Calculated properties

[PBE+D3(BJ)] face-centered cubic Cs: bulk modulus B0 = 2 GPa; vs expt.: Cs (Im-3m): bulk modulus = 2 GPa (measurement temperature between 1 and 300 K)
[DFT-PBEsol] AlGaNP [P3m1]: bulk modulus B0 = 110 GPa
[DFT-PBEsol] CSi [Imm2]: bulk modulus B0 = 199 GPa; vs expt.: CSi (cubic, F-43m): bulk modulus = 210 GPa (polycrystal, 293 K)
[PET-OMat-S (machine-learned potential)] Be3HgMgS5 [R3m]: bulk modulus B0 = 69 GPa
[DFT-r2SCAN] CaMg2Sb2 [P-3m1], on the lattice of CaMg2Bi2: bulk modulus B0 = 35 GPa
[PET-OMat-S (machine-learned potential)] CsCl-type AgLi: bulk modulus B0 = 39 GPa
[DFT-PBEsol] C4In4Th [I4/m]: bulk modulus B0 = 127 GPa
[DFT-PBEsol] CZr [Fm-3m], at the lattice parameters of TiC: bulk modulus B0 = 578 GPa; vs expt.: unstrained CZr (cubic, Fm-3m): bulk modulus = 223 GPa (polycrystal, 293 K)
[SevenNet-0+D3(BJ) (machine-learned potential)] Bi4LaLi6Y [P2/m]: bulk modulus B0 = 43 GPa
[DFT-PBEsol] Bi2Na [Fd-3m]: bulk modulus B0 = 36 GPa
[PET-OMAD-S (machine-learned potential)] CaInGe [P-62m]: bulk modulus B0 = 49 GPa
[MACE-MPA-0 (machine-learned potential)] N3NbTiW [Pm]: bulk modulus B0 = 347 GPa
[DFT-PBEsol] CuZn [Pm-3m], at the lattice parameters of AuZn: bulk modulus B0 = 35 GPa; vs expt.: unstrained CuZn (Pm-3m): bulk modulus = 116.1 GPa (298 K, adiabatic, from single-crystal elastic constants, ultrasonic)
[PET-OMat-S (machine-learned potential)] Al3O6V [R3]: bulk modulus B0 = 218 GPa
[MACE-MPA-0 (machine-learned potential)] ordered PtGe0.5Si0.5 [Pmn2_1]: bulk modulus B0 = 171 GPa
[DFT-PBEsol] MgO [P42/mnm]: bulk modulus B0 = 114 GPa; vs expt.: MgO (Fm-3m): bulk modulus = 160.3 GPa (isothermal)